r2SCAN meta-GGA run on Mo (molybdenum) (space group Im3̄m), Al_Mo-H_i pair, 108-site supercell, 4.76 Å apart, sharing 1 host neighbour, H beside 4 Mo finished: closest H-Mo contact = 1.83 Å